Computed values

GeSSc2 [R-3m], N_S defect, 1 in every 7 substituted
functional: DFT-LDA
mean density of states in a window of roughly ±0.4 eV centred on EF: 0.389 states/eV per atom

In5IrZr [P4/mmm]
functional: r²SCAN+SOC
mean density of states in a window of roughly ±0.4 eV centred on EF: 0.403 states/eV per atom

AlCu4Ga3Sc2 [P-4m2], Zn_Cu defect (site 1 of 3), 1 in every 16 substituted
functional: HSE06 hybrid DFT
mean density of states in a window of roughly ±0.4 eV centred on EF: 0.397 states/eV per atom

Fe6CoPt [P4/mmm], Mn substituting for Fe (site 3 of 3), 16.7% Mn
functional: DFT-LDA
mean density of states in a window of roughly ±0.4 eV centred on EF: 0.894 states/eV per atom
spin polarization near the Fermi level: -14.03 %
total magnetization of the cell: 18.48 μ_B
highest spin magnetic moment among all atomic sites: 2.947 μ_B

InMg2Nb [P4/mmm], Va_In^{×} defect, 32-atom supercell
functional: vdW-DF2
mean density of states in a window of roughly ±0.4 eV centred on EF: 0.522 states/eV per atom

Cd2CsNaSb2 [P-3m1]
functional: GGA-PBEsol
mean density of states in a window of roughly ±0.4 eV centred on EF: 0.134 states/eV per atom

B2HfNi2 [I4/mmm]
functional: HSE06 hybrid DFT
mean density of states in a window of roughly ±0.4 eV centred on EF: 0.357 states/eV per atom

PdNb2Se6 [C2/m], neutral Nb interstitial, 27-atom cell
functional: TASK
mean density of states in a window of roughly ±0.4 eV centred on EF: 0.278 states/eV per atom